## interstitial H near the interface of Al2O3 on Al0.25Ga0.75N(0001), 2.4 Å into the amorphous Al2O3 from interface 1, the Ga face, (0001), of Al0.25Ga0.75N against Al2O3, bonded to 1 O at charge +1, bonded to 3 Al at charge -1
HSE06 results
remark: one site in one model; a metastable level; this method missed its lab check
transition level above valence band of Al0.25Ga0.75N (0/-1): 1.37 eV
transition level below conduction band of Al0.25Ga0.75N (0/-1): 2.35 eV
transition level above valence band of amorphous Al2O3 (0/-1): 1.79 eV
transition level below conduction band of amorphous Al2O3 (0/-1): 3.65 eV